Calculated properties

- layered perovskite Sr2Nb2O7 (Cmc21): SOGGA11 average electron effective mass 1.06 m_0
- orthorhombic RuB2, Zn(Ru), on 1 of 8 sublattice sites: r²SCAN energy of substitution 3.3 eV
- Ca2BiSb (11-20) (R3m), 9.8 Å slab: MS-B86bl EA 3.6 eV
- Sr2Ag6In (P-3m1), (11-20) surface, 12.3 Å film: r²SCAN specific surface energy 0.8 J/m²
- MgPbBr4 (P2/m), 2D slab, 2 monolayers: MACE-MPA-0+D3(BJ) (machine-learned potential) cleaving energy 0.2 J/m²
- YB2C (Pbam): r²SCAN density of electronic states g(E) within roughly 0.4 eV on either side of the Fermi level 0.193 states/eV per atom
- Y2Pt2Bi (P4/mbm), (100) surface, 3.9 Å film: HSE03+SOC work function 4.2 eV
- TaWMoP3 (P-6m2), Zr substituting for Ta (site 1 of 2), 1 in 6: r2SCAN+SOC density of electronic states g(E) within roughly 0.4 eV on either side of the Fermi level 0.404 states/eV per atom